Calculations on Zn2OSe [No. 156] (pressure: 1 GPa) with DFT (r2SCAN) yield an a of 3.611 angstrom, a length of lattice vector c of 5.920 angstrom, a calculated density of 5.606 g/cm^3, an average nearest-neighbour interatomic distance of 2.092 angstrom and a mean first-shell distance ⟨R⟩ for the Zn site of 2.087 angstrom.